Calculated properties

H at an interstitial site in amorphous In-Ga oxide (In:Ga = 3:1 at. ratio), 180-atom sample no. 6, Fermi level at the conduction band minimum, against ½H2 by HISS (remark: a learned potential made the glass; not checked against measurements) => formation energy at the most stable site (charge +1) -0.60 eV, formation energy at the most stable site (charge -1, counting only the hydride at -1) 0.34 eV
H_i in a-In-Ga-Zn-O (In:Ga:Zn = 2:3:1), 174-atom sample no. 1, Fermi level at the conduction band minimum, against ½H2 by HSE06 (relaxed in HSE06) (remark: a learned potential made the glass; not checked against measurements; includes a lasting rearrangement of the glass) => formation energy at the most stable site (charge -1, as a hydroxyl beside two trapped electrons) 0.40 eV
O-site vacancy in 1:3 In:Zn amorphous oxide (cation atomic ratio), 153-atom sample no. 2, Fermi level at the conduction band minimum, against ½O2 by hybrid DFT (HSE06) (remark: a learned potential made the glass; not checked against measurements) => formation energy at the most stable site (charge +2) 1.61 eV, formation energy at the most stable site (charge 0) 2.67 eV
a-InGaZnO4 containing one V_O (cooling rate = 3 K/ps), 168-atom sample no. 5, Fermi level at the conduction band minimum, against ½O2 by HSE06 (relaxed in HSE06) (remark: a learned potential made the glass; not checked against measurements) => formation energy at the most stable site (charge +2) 2.23 eV, formation energy at the most stable site (charge 0) 2.58 eV
H_i in a-In-Ga-Zn-O (In:Ga:Zn = 3:1:1), 168-atom sample no. 3, Fermi level at the conduction band minimum, against ½H2 by HSE06 (relaxed in HSE06) (remark: a learned potential made the glass; not checked against measurements) => formation energy at the most stable site (charge +1) -1.30 eV, formation energy at the most stable site (charge -1, counting only the hydride at -1) 1.16 eV
interstitial H in amorphous In-Zn oxide (In:Zn = 1:1), 162-atom sample no. 3, Fermi level at the conduction band minimum, against ½H2 by DD-PBE0 (remark: a learned potential made the glass; not checked against measurements; includes a lasting rearrangement of the glass) => formation energy at the most stable site (charge -1, as a hydroxyl beside two trapped electrons) 0.50 eV
H_i in a-In-Ga-Zn-O (In:Ga:Zn = 10:1:1), 177-atom sample no. 4, Fermi level at the conduction band minimum, against ½H2 by DFT (r2SCAN) (remark: a learned potential made the glass; not checked against measurements) => formation energy at the most stable site (charge +1) -1.66 eV, formation energy at the most stable site (charge -1, counting only the hydride at -1) 0.97 eV, formation energy at the most stable site (charge -1, as a hydroxyl beside two trapped electrons) 0.45 eV
H interstitial in amorphous Ga2O3, 180-atom sample no. 3, Fermi level at the conduction band minimum, against ½H2 by DD-PBE0 (remark: a learned potential made the glass; not checked against measurements) => formation energy at the most stable site (charge +1) 0.26 eV, formation energy at the most stable site (charge -1, counting only the hydride at -1) -0.23 eV